Formula & Theory & Remark & Result \\
\hline
O-vacancy defect in a-In-Ga-Zn-O of metal composition In:Ga:Zn = 3:1:1 (atomic) & HISS + transition-state theory with r2SCAN prefactors & a learned potential made the glass; not checked against measurements & standard deviation over samples of the activation energy of the defect's diffusivity at charge +2, 100 to 400 °C 0.27 eV \\
hydrogen interstitial (H_i) in amorphous In-Sn oxide with In:Sn = 5:1 & r2SCAN + transition-state theory & a learned potential made the glass; the activation energy is too high, to judge by measurements on In-Ga-Zn oxides & standard deviation over samples of the activation energy of the defect's diffusivity at charge +1, 100 to 400 °C 0.12 eV \\